Calculated properties

Mn₄FeCo₁₀Ge₅ in R3̄m, no. 166
functional: r2SCAN
average net Bader charge per Mn atom: 0.60 e
average net Bader charge per Fe atom: 0.43 e
average net Bader charge per Co atom: -0.24 e
average net Bader charge per Ge atom: -0.08 e

HoPSe₄ in P1̄, no. 2
functional: r2SCAN+rVV10
average net Bader charge per Ho atom: 1.89 e
average net Bader charge per P atom: 0.51 e
average net Bader charge per Se atom: -0.60 e

La₄RuAg in F4̄3m, no. 216
functional: r2SCAN
average net Bader charge per La atom: 0.78 e
average net Bader charge per Ru atom: -1.91 e
average net Bader charge per Ag atom: -1.17 e

Y6CoBi2 in P-62m
functional: r2SCAN+rVV10
average net Bader charge per Y atom: 1.21 e
average net Bader charge per Co atom: -3.07 e
average net Bader charge per Bi atom: -2.09 e

SrAsSe₂F in P4/nmm, no. 129
functional: r2SCAN+rVV10
average net Bader charge per Sr atom: 1.60 e
average net Bader charge per As atom: 0.63 e
average net Bader charge per Se atom: -0.69 e
average net Bader charge per F atom: -0.85 e

CaHf₃N₄ in P6₃/mmc, no. 194
functional: r2SCAN
average net Bader charge per Ca atom: 1.38 e
average net Bader charge per Hf atom: 2.15 e
average net Bader charge per N atom: -1.96 e

Ac3Al4Si6 in P-3m1
functional: r2SCAN
average net Bader charge per Ac atom: 1.56 e
average net Bader charge per Al atom: 1.74 e
average net Bader charge per Si atom: -1.94 e

RbCr(CO₃)₂ in R3̄, no. 148
functional: r2SCAN+U
average net Bader charge per Rb atom: 0.90 e
average net Bader charge per Cr atom: 1.98 e
average net Bader charge per C atom: 2.38 e
average net Bader charge per O atom: -1.27 e

Sc₅Bi₃ in P6₃/mcm, no. 193
functional: r2SCAN
average net Bader charge per Sc atom: 1.22 e
average net Bader charge per Bi atom: -2.04 e

MnFeP₄O₁₂ in C2/c, no. 15
functional: r2SCAN+U
average net Bader charge per Mn atom: 1.65 e
average net Bader charge per Fe atom: 1.58 e
average net Bader charge per P atom: 3.89 e
average net Bader charge per O atom: -1.56 e

monoclinic AgO
functional: r2SCAN
average net Bader charge per Ag atom: 0.91 e
average net Bader charge per O atom: -0.91 e

NdOs4As12 in Im-3
functional: r2SCAN
average net Bader charge per Nd atom: 1.75 e
average net Bader charge per Os atom: -0.13 e
average net Bader charge per As atom: -0.10 e

NiMo₃S₄ in P1̄, no. 2
functional: r2SCAN
average net Bader charge per Ni atom: 0.60 e
average net Bader charge per Mo atom: 0.99 e
average net Bader charge per S atom: -0.89 e

Ni₃Ga₂Te₂ in R3̄m, no. 166
functional: r2SCAN
average net Bader charge per Ni atom: -0.09 e
average net Bader charge per Ga atom: 0.41 e
average net Bader charge per Te atom: -0.28 e

Na2Si3O7 in C2/c
functional: r2SCAN
average net Bader charge per Na atom: 0.89 e
average net Bader charge per Si atom: 3.34 e
average net Bader charge per O atom: -1.68 e

Na3La2UTe6 in C2/m
functional: r2SCAN+rVV10
average net Bader charge per Na atom: 0.86 e
average net Bader charge per La atom: 1.74 e
average net Bader charge per U atom: 1.72 e
average net Bader charge per Te atom: -1.30 e